Calculated properties

fcc Cu symmetric tilt Σ5 (210)/[001] GB with Cl solute (A = 0.86 nm² per solute) was studied in r2SCAN (remark: not checked against measurements), where its E(solute at its as-cleaved free-surface site) − E(solute on a substitutional site in bulk Cu) equals -4.12 eV.